Calculations on a Vac_Cu^{0} center in Cu2AgPd3 in #123 (24-atom supercell, elemental reference states) with DFT-r2SCAN yield a defect formation energy of 1.4 eV. Calculations on a neutral H interstitial in Ag3Zn4Al4 in P-1 (33-atom cell) with DFT-r2SCAN yield a maximum displacement of a host atom from its unrelaxed position of 0.242 Å. Calculations on AlCu6La2 in #164 with PET-OMat-S (machine-learned potential) yield a V/N of 18 Å³/atom. Calculations on Co substituting for Ru in NbRuNiAl in I-4m2 (1 in 8) with PET-OMat-S (machine-learned potential) yield a substitutional energy of 0.3 eV. With DFT-HSE06, we obtain for a C_i^{0} center in Al2Ti3HfC2 in #156 (32-atom host supercell) a density of states N(E) averaged over approximately EF ± 0.4 eV of 0.317 states/eV per atom. Calculations on Bi2In2Te5 in #164 with r2SCAN+rVV10 (remark: doubtful) yield a density of states N(E) averaged over approximately EF ± 0.4 eV of 0.337 states/eV per atom. Calculations on a neutral Ru vacancy in LaRuGe in P4/nmm (24-atom cell) with DFT (LDA) yield a density of states N(E) averaged over approximately EF ± 0.4 eV of 0.773 states/eV per atom. Calculations on Ni2CuTe6 in C2/m with r2SCAN+D3(BJ) yield a computed band-gap energy of 0.0 eV. Calculations on HgPbO3 in R-3 with DFT-PBEsol (remark: without LO-TO splitting) yield an ω_max(Γ) of 500 cm⁻¹. Calculations on the (10-10) surface of MgSn5 in P-62m (4.9 Å film) with DFT-HSE06 (remark: doubtful: it includes the strain energy of another functional's geometry) yield a surface formation energy of 0.4 J m-2. With DFT-HSE06, we obtain for a neutral Sc-on-Ti antisite (site 1 of 2) in ScTi3 in Pmmn (32-atom cell, Ti-rich) (remark: doubtful: it includes the strain energy of another functional's geometry) a defect formation energy of 0.0 eV. With HSE12, we obtain for TiNbGe in P4/nmm a density of states N(E) averaged over approximately EF ± 0.4 eV of 0.454 states/eV per atom.